Calculated properties

| crystal | space group | method | result |
|---|---|---|---|
| cubic CrMn<sub>2</sub>Ni | #225 | MACE-MPA-0 (machine-learned potential) | formation energy per atom -0.05 eV per atom |
| tetragonal ZnLa<sub>2</sub>N<sub>2</sub> | #139 | DFT (PBEsol) | ρ<sub>0λ</sub> within the basal plane 20.49 10⁻¹⁶ Ω m²; c-axis resistivity–mean free path product 9.925 10⁻¹⁶ Ω m²; ν<sub>VRH</sub> 0.253; aggregate compressional wave velocity V<sub>P</sub> 5.236 km s⁻¹; isotropic aggregate V<sub>S</sub> 3.012 km s⁻¹; elastic-constant Debye temperature T<sub>D</sub> 383.6 K |